{"formula": "Ta4Nb2VC7", "sg": "R3m", "case": "Si substituting for C (site 6 of 7), 4.76% Si", "xc": "r²SCAN+SOC", "density of electronic states g(E) within roughly 0.4 eV on either side of the Fermi level [states/eV per atom]": 0.360}
{"formula": "MoNb₅", "sg": "#123", "case": "(1 1 0) face, film thickness 6.9 Å", "xc": "HSE06", "WF [eV]": 4.68}
{"formula": "Ni₃Co₂Fe₃", "sg": "#99", "case": "(1 1 0) face, film thickness 3.4 Å", "xc": "PBEsol", "average nearest-neighbor distance ⟨dNN⟩ [Å]": 2.361, "slab thickness between the outermost nuclei [Å]": 1.865, "smallest interatomic separation [Å]": 2.288}
{"formula": "Zr₆B₂CS₃", "sg": "#12", "case": "(1 0 0) face, film thickness 22.5 Å", "xc": "BEEF-vdW", "WF [eV]": 3.84}